First-principles data

## 1,3-dimethylimidazol-2-ylidene adsorbed on amorphous SiO2 with 4.1 OH per nm², coverage 0.69 per nm², intact
rev-vdW-DF2//r2SCAN+rVV10 results
remark: the same calculation in r2SCAN+rVV10 missed its lab check; one small patch, and a learned potential made the glass; the surface is metastable, as it has a lower form; at best metastable, as a reacted form is lower in r2SCAN+rVV10
electronic adsorption energy ΔE_ads, exothermic negative: -1.23 eV